Calculated properties

r2SCAN predicts that I substituting for Se (next to 4 In) in MgMnIn4Se8 (R3m) (1 in 16) (remark: not the ground state) has a near-Fermi-level density of states (DOS, window half-width ≈ 0.4 eV) of 0.086 states/eV per atom, a spin polarisation near the Fermi level of -32.55 %, a total spin magnetic moment of the cell of 9.571 Bohr magnetons and a largest single-site spin moment (m_max) of 4.479 Bohr magnetons.

r2SCAN gives the (100) facet of tetragonal VWO4 (P-421m, #113) (9.4 Å thick film) a near-Fermi-level density of states (DOS, window half-width ≈ 0.2 eV) of 0.256 states/eV per atom.

OFR2 gives substitutional As on the P site in tetragonal Rh2CaP2 (I4/mmm, #139) (25% As-doped) a near-Fermi-level density of states (DOS, window half-width ≈ 0.4 eV) of 0.570 states/eV per atom.

r2SCAN+D3(BJ) gives the (10-10) facet of trigonal Zr8NO2 (P-3m1, #164) (11.7 Å thick film) a near-Fermi-level density of states (DOS, window half-width ≈ 0.2 eV) of 0.873 states/eV per atom.

r2SCAN predicts that a neutral vacant Fe site in A-site-ordered perovskite Cu3Fe4YO12 (40-atom supercell) has a near-Fermi-level density of states (DOS, window half-width ≈ 0.4 eV) of 0.242 states/eV per atom, a spin polarisation near the Fermi level of -17.94 %, a total spin magnetic moment of the cell of 21.34 Bohr magnetons and a largest single-site spin moment (m_max) of 3.732 Bohr magnetons.

As measured, In0.4Ga0.6P (alloy, F-43m) has an optical gap of 1.85 eV (continuous film 3-3.5 nm thick on GaP(111), ion-implanted and annealed, light absorption edge extrapolation). PBEsol gives the (100) facet of tetragonal ordered In0.4Ga0.6P (I-4m2, #119) (4.0 Å thick film) a calculated energy band gap of 1.44 eV.

PBEsol+DMFT gives a neutral Ru-on-Zn antisite defect in tetragonal ZnNi6Ru (P4/mmm, #123) (32-atom supercell) a maximum long-time d-shell magnetic moment in the paramagnetic phase of 0.502 Bohr magnetons and a largest equal-time local magnetic moment of any d shell of 1.587 Bohr magnetons.

PET-MAD-S 1.6 (machine-learned potential) predicts that the (100) facet of orthorhombic In3Se2 (Fdd2, #43) (9.1 Å thick film) has a surface formation energy of 0.19 J m⁻².

AM05 predicts that Ta substituting for Ti (next to 6 Ga, 2 Ti and 4 Zn) in Ti5Zn2Ga5 (C2/m) (20% Ta) has a near-Fermi-level density of states (DOS, window half-width ≈ 0.4 eV) of 0.568 states/eV per atom.

AM05 gives a neutral vacant Sc site (site 1 of 5) in monoclinic Sc5Y3N8 (Pm, #6) (32-atom supercell, referenced to the pure elements) (remark: doubtful: it includes the strain energy of another functional's geometry) an E_form of 10.13 eV.

HSE03 gives the (001) facet of monoclinic Bi3In2Ca2 (C2/m, #12) (10.5 Å thick film) a near-Fermi-level density of states (DOS, window half-width ≈ 0.2 eV) of 0.364 states/eV per atom.

PBEsol predicts that monoclinic Zn2Mg3CdO6 (Cm, #8) has a formation energy from the elements of -2.01 eV atom⁻¹.

HSE06 gives a neutral Ge-on-Sn antisite defect (next to 1 Ge and 3 Sn) in trigonal ordered Sn0.5Ge0.25Si0.25 (P-3m1, #164) (32-atom supercell, referenced to the pure elements) (remark: doubtful: it includes the strain energy of another functional's geometry) an E_form of -0.24 eV.

r2SCAN+D4 gives a neutral Cu interstitial in Cd4Zn3S5Te2 (R3m) (42-atom cell, from the pure elements) an E_form of 1.95 eV.

PBEsol predicts that tetragonal SnNi2Hf2 (P42/mnm, #136) has a calculated energy band gap of 0.00 eV.

BEEF-vdW gives a neutral Ti-on-Te antisite (site 2 of 4) in Hf3TiSe4Te4 (P3m1) (36-atom cell, from the pure elements) (remark: doubtful: it includes the strain energy of another functional's geometry) an E_form of 2.93 eV.